Formula  Case  Functional  Remark  Shortest interfacial S-W bond, adsorbate S to substrate W [Å]  Largest change in d(S–C) from the free to the adsorbed molecule [Å]  Largest change in d(S–H) from the free to the adsorbed molecule [Å]
BuSH adsorbed on W(110), with half a layer of O in threefold hollows (2×1)  undissociated, 0.88 molecules/nm²  r²SCAN+rVV10  at best metastable, as a reacted form is lower in r2SCAN+rVV10  2.44  0.037  0.010